Simulation summary

- TiNiSi4 in R-3m, (11-20) surface, 5.5 Å film: PBEsol surface energy 1.70 J/m²
- (110) ordered Ge0.5Si0.5O2 surface in C222_1, No. 20, film thickness 15.0 Å: WC (remark: doubtful: it includes the strain energy of another functional's geometry) surface energy 1.00 J/m²
- (100) GePb2 surface in I-4m2, No. 119, film thickness 9.3 Å: PET-OMAD-S (machine-learned potential) surface energy 0.13 J/m²
- (11-20) ferroelectric lithium tantalate surface, film thickness 5.2 Å: MACE-MPA-0+D3(BJ) (machine-learned potential) surface energy 1.32 J/m²
- TiNiSi in F-43m, (110) surface, 9.9 Å film: PBEsol (remark: doubtful: it includes the strain energy of another functional's geometry) surface energy 2.58 J/m²
- (110) cubic CsO4Cl surface, film thickness 8.6 Å: PBE (remark: doubtful: the cell's symmetry or starting geometry may have kept it from a lower structure) surface energy 0.12 J/m²
- (110) Hf3TiC2N2 surface in P4mm, No. 99, film thickness 4.5 Å: PET-OMAD-S (machine-learned potential) surface energy 1.62 J/m²
- TaRe in Cmmm, (100) surface, 11.0 Å film: r2SCAN+SOC (remark: doubtful: it includes the strain energy of another functional's geometry) surface energy 3.76 J/m²
- (110) rock-salt scandium monosulfide surface in Fm-3m, No. 225, film thickness 7.3 Å: CHGNet 0.3.0 (machine-learned potential) surface energy 0.43 J/m²
- (100) PtPdF8 surface in C2, No. 5, film thickness 10.1 Å: LDA (remark: doubtful: it includes the strain energy of another functional's geometry) surface energy 0.69 J/m²
- NaAgO in F-43m, (110) surface, 8.1 Å film: RPBE (remark: doubtful: it includes the strain energy of another functional's geometry) surface energy 0.18 J/m²
- (11-20) ordered InP0.5Sb0.5 surface in R3m, No. 160, film thickness 8.9 Å: PBE surface energy 0.35 J/m²